Calculated properties

crystal & space group & theory & result \\
\hline
Mg2YSi2 & I4/mmm & PBEsol+SOC & computed band gap E$_{g}$ 0.0 eV \\
CaZnGe & P6$_{3}$/mmc, hexagonal & optB88-vdW & mean atomic volume 22 Å³/atom \\